DFT results

oxygen interstitial defect in amorphous In-Ga-Zn oxide of metal composition In:Ga:Zn = 4:2:3, at a site where it rests at charge 0 as a peroxide ion, with O bonded to Ga at 1.96 Å, Zn at 2.07 Å, and O bonded to Zn at 2.19 Å, In at 2.29 Å, In at 2.37 Å, Fermi level at the conduction band minimum, against ½O2
functional: HISS
remark: a learned potential made the glass; not checked against measurements, and a related check on crystals missed; one site in one model
formation energy (charge 0): 0.70 eV
formation energy (charge -2): -0.94 eV

CH3C(CH3)N(ads) on W(110)
functional: rev-vdW-DF2
remark: this method missed its lab check
formation energy (against CH4(g), NH3(g) and H2(g)): 0.53 eV

oxygen interstitial defect in amorphous In-Ga-Zn oxide of metal composition In:Ga:Zn = 5:1:6, at a site where it rests at charge 0 as a peroxide ion, with O bonded to Zn at 1.97 Å, Zn at 1.99 Å, and O bonded to In at 2.15 Å, In at 2.24 Å, Fermi level at the conduction band minimum, against ½O2
functional: HSE
remark: a learned potential made the glass; not checked against measurements, and a related check on crystals missed; a single hole may be bound too weakly; one site in one model
formation energy (charge -1): 0.91 eV

SiCl adsorbed on Ir(111)
functional: rev-vdW-DF2
remark: this method missed its lab check
formation energy (against SiH4(g), HCl(g) and H2(g)): -3.06 eV

F on O's site in amorphous In-Ga-Zn oxide (In:Ga:Zn = 5:1:3), at an O site originally bonded to Zn at 1.99 Å, In at 2.08 Å, Zn at 2.12 Å, In at 2.19 Å, Fermi level at the conduction band minimum, against ½F2 and ½O2
functional: HISS
remark: a learned potential made the glass; not checked against measurements; one site in one model; may include the glass's own relaxation
formation energy (charge +1): -0.64 eV
formation energy (charge -1): 0.57 eV

SiFCH3 on the Si-terminated (111) surface of CoSi2
functional: optB88-vdW//rev-vdW-DF2
remark: the same calculation in rev-vdW-DF2 missed its lab check
formation energy (against CH4(g), SiH4(g), HF(g) and H2(g)): -1.77 eV

adsorbed Ru atom on hcp-Ru(10-10), ideal cut, lowest-energy termination
functional: GGA-PBEsol
remark: not checked against measurements
formation energy (against the bulk): 0.88 eV

interstitial N2 molecule in amorphous In-Ga-Zn oxide (In:Ga:Zn = 2:1:3), at a site beside a void where it rests at charge 0 as an N2 molecule, with N bonded to no metal, and N bonded to Zn at 2.20 Å, Fermi level at the conduction band minimum, against N2 gas
functional: HSE06 (relaxed in HSE06)
remark: a learned potential made the glass; not checked against measurements; without dispersion; one site in one model
formation energy (charge 0): 1.79 eV

F_O in low-density a-InGaZnO4 (5.53 g/cm³), at an O site originally bonded to Zn at 1.82 Å, Ga at 1.90 Å, In at 2.21 Å, In at 2.49 Å, Fermi level at the conduction band minimum, against ½F2 and ½O2
functional: HISS
remark: a learned potential made the glass; not checked against measurements; one site in one model; includes a lasting rearrangement of the glass
formation energy (charge -1): 0.41 eV

substitutional Cl at the O site in a-InGaZnO with In:Ga:Zn = 1:3:6, at an O site originally bonded to Ga at 1.83 Å, Zn at 2.04 Å, In at 2.13 Å, Fermi level at the conduction band minimum, against ½Cl2 and ½O2
functional: HSE06 (relaxed in HSE06)
remark: a learned potential made the glass; not checked against measurements; one site in one model
formation energy (charge +1): 1.39 eV
formation energy (charge -1): 2.34 eV

SiH2N(C(CH3)(NCH(CH3)2))(CH(CH3)2) on Cu(111)
functional: optB88-vdW//rev-vdW-DF2
remark: the same calculation in rev-vdW-DF2 missed its lab check
formation energy (against CH4(g), NH3(g), SiH4(g) and H2(g)): 5.04 eV

cyclo[CH(SiI2)CHCHCHCH] adsorbed on Si-terminated C49-TiSi2(021) (axes a < c < b)
functional: rev-vdW-DF2
remark: this method missed its lab check; some starts fell apart, so it may be short-lived
formation energy (against HI(g), SiH4(g), CH4(g) and H2(g)): 3.01 eV

CH2CN/CoSi(100) with mixed Co/Si termination
functional: optB88-vdW//rev-vdW-DF2
remark: the same calculation in rev-vdW-DF2 missed its lab check
formation energy (against CH4(g), NH3(g) and H2(g)): 2.69 eV

AlBrCl on the Al-terminated (110) surface of Al3Ti
functional: optB88-vdW//rev-vdW-DF2
remark: the same calculation in rev-vdW-DF2 missed its lab check
formation energy (against Al(s), HBr(g), HCl(g) and H2(g)): -3.68 eV

CH3CHCH3/TiN(100) with mixed N/Ti termination
functional: r2SCAN+rVV10//rev-vdW-DF2
remark: the same calculation in rev-vdW-DF2 missed its lab check
formation energy (against CH4(g) and H2(g)): 1.80 eV

SiH3SiH2(ads) on Br-precovered Mo(110) with an Br areal density of 6.2 × 10^14 cm⁻², 1.12 nm² cell
functional: optB88-vdW//rev-vdW-DF2
remark: the same calculation in rev-vdW-DF2 missed its lab check on clean surfaces; an adsorbed state may be short-lived
formation energy (against SiH4(g) and H2(g)): -0.95 eV
change in adsorption energy from the clean surface (positive if weaker): 1.14 eV

PFO(ads) on Rh(211)
functional: optB88-vdW//rev-vdW-DF2
remark: the same calculation in rev-vdW-DF2 missed its lab check
formation energy (against H2O(g), PH3(g), HF(g) and H2(g)): -2.83 eV

substitutional N at the O site in a-InGaZnO with In:Ga:Zn = 2:1:2, at an O site originally bonded to Zn at 2.03 Å, Zn at 2.08 Å, In at 2.11 Å, In at 2.25 Å, Fermi level at the conduction band minimum, against ½N2 and ½O2
functional: DD-PBE0
remark: a learned potential made the glass; not checked against measurements, and a related check on crystals missed; one site in one model
formation energy (charge +1): 5.70 eV
formation energy (charge -1): 3.57 eV

Rh(Me-amd)(CO) adsorbed on Si-terminated MnP-type RhSi(011) (axes b < a < c), Me-amd: N,N'-dimethylacetamidinate
functional: optB88-vdW//rev-vdW-DF2
remark: the same calculation in rev-vdW-DF2 missed its lab check
formation energy (against Rh(s), CH4(g), NH3(g), H2O(g) and H2(g)): 3.68 eV

Ni(iPr-dad) adsorbed on Ni-terminated δ-Ni2Si(100) (axes b < a < c), iPr-dad: 1,4-diisopropyl-1,4-diazabutadiene
functional: RPBE//rev-vdW-DF2
remark: the same calculation in rev-vdW-DF2 missed its lab check
formation energy (against Ni(s), CH4(g), NH3(g) and H2(g)): 8.97 eV

SiFI2 adsorbed at the Ru/Si-terminated (110) face of CsCl-type RuSi
functional: RPBE//rev-vdW-DF2
remark: the same calculation in rev-vdW-DF2 missed its lab check
formation energy (against HF(g), SiH4(g), HI(g) and H2(g)): -3.27 eV

CH3NCH(ads) on Ni(111)
functional: optB88-vdW//rev-vdW-DF2
remark: the same calculation in rev-vdW-DF2 missed its lab check
formation energy (against CH4(g), NH3(g) and H2(g)): 1.84 eV

an O vacancy holding two H in amorphous In-Ga-Zn oxide (In:Ga:Zn = 2:3:1), mean over sites, Fermi level at the conduction band minimum, against ½O2 and ½H2
functional: HSE
remark: a learned potential made the glass; not checked against measurements
formation energy (charge +2): 2.98 eV
formation energy (charge 0): 3.98 eV

F on O's site in amorphous In-Ga oxide (In:Ga = 1:2), at an O site originally bonded to Ga at 1.82 Å, In at 2.10 Å, In at 2.21 Å, Fermi level at the conduction band minimum, against ½F2 and ½O2
functional: DD-PBE0
remark: a learned potential made the glass; not checked against measurements; one site in one model; includes a lasting rearrangement of the glass
formation energy (charge -1): -0.35 eV

CHCC on the Al-terminated (110) surface of Al3Ta
functional: rev-vdW-DF2
remark: this method missed its lab check
formation energy (against CH4(g) and H2(g)): 4.04 eV

SiH2N(CH3)2 on Si-terminated tetragonal WSi2(112)
functional: optB88-vdW//rev-vdW-DF2
remark: the same calculation in rev-vdW-DF2 missed its lab check
formation energy (against CH4(g), NH3(g), SiH4(g) and H2(g)): -0.18 eV

substitutional N at the O site in a-InGaZnO with In:Ga:Zn = 1:4:1, at an O site originally bonded to Ga at 1.85 Å, Ga at 1.91 Å, Ga at 2.01 Å, Fermi level at the conduction band minimum, against ½N2 and ½O2
functional: HSE
remark: a learned potential made the glass; not checked against measurements, and a related check on crystals missed; a single hole may be bound too weakly; one site in one model
formation energy (charge 0): 4.40 eV

cyclo[CH(SiH2)CHCHCHCH] adsorbed on Si-terminated IrSi(011) (axes b < a < c)
functional: r2SCAN+rVV10//rev-vdW-DF2
remark: the same calculation in rev-vdW-DF2 missed its lab check
formation energy (against SiH4(g), CH4(g) and H2(g)): 3.53 eV

interstitial O in amorphous In-Ga-Zn oxide (In:Ga:Zn = 1:1:4), at a site where it rests at charge 0 as a peroxide ion, with O bonded to Zn at 1.94 Å, Zn at 1.94 Å, In at 2.54 Å, and O bonded to In at 2.12 Å, Zn at 2.21 Å, Fermi level at the conduction band minimum, against ½O2
functional: HISS
remark: a learned potential made the glass; not checked against measurements, and a related check on crystals missed; a single hole may be bound too weakly; one site in one model; a lower form of another sort isn't counted
formation energy (charge -1): -0.12 eV

MoO(NH2)Cl adsorbed on Mo/N-terminated β-Mo2N(001)
functional: optB88-vdW//rev-vdW-DF2
remark: the same calculation in rev-vdW-DF2 missed its lab check
formation energy (against Mo(s), HCl(g), NH3(g), H2O(g) and H2(g)): -3.81 eV

oxygen interstitial defect in a-In-Ga-O, In/Ga = 3/1, at a site where it rests at charge 0 as a peroxide ion, with O bonded to Ga at 1.90 Å, In at 2.24 Å, In at 2.45 Å, and O bonded to In at 2.18 Å, In at 2.28 Å, Fermi level at the conduction band minimum, against ½O2
functional: DD-PBE0
remark: a learned potential made the glass; not checked against measurements, and a related check on crystals missed; a single hole may be bound too weakly; one site in one model
formation energy (charge -1): 0.63 eV

interstitial hydrogen near the interface between amorphous Al2O3 and the underlying amorphous InGaZnO4, 0.4 Å into the amorphous InGaZnO4 from interface 2, bonded to 1 O at charge +1, bonded to 1 In at charge -1, Fermi level at the VBM of amorphous InGaZnO4, against H2 molecules
functional: HSE
remark: one site in one model; not checked against measurements
formation energy (charge +1): -3.40 eV